| formula | system | functional | remark | normal kinetic energy of the departing fragment at 13.3 fs [eV] | normal kinetic energy of the departing fragment at 26.8 fs [eV] | normal kinetic energy of the departing fragment at 41.8 fs [eV] | normal kinetic energy of the departing fragment at 59.8 fs [eV] | normal kinetic energy of the departing fragment at 80.8 fs [eV] | normal kinetic energy of the departing fragment at 107.8 fs [eV] |
|---|---|---|---|---|---|---|---|---|---|
| hydroxylated monoclinic HfO2(001), with 7.6 bridging OH per nm², then modified (OH replaced by Cl: 0.9 per nm²) | recoil ejection of HfCl from the surface, outward-normal kick to the whole HfCl group incl. shared ligands, 5 Hf-O and 1 Cl-Hf bonds to the surface, Hf 1.80 Å below the highest atom, 1.06 nm² cell, 0 K, one trajectory, 18.21 eV recoil, departing fragment = kicked atoms plus ligands that stayed on them, minus any that broke away | r2SCAN molecular dynamics | may be off, as the trajectory didn't conserve energy well | 16.09 | 13.28 | 10.52 | 7.71 | 4.64 | 3.14 |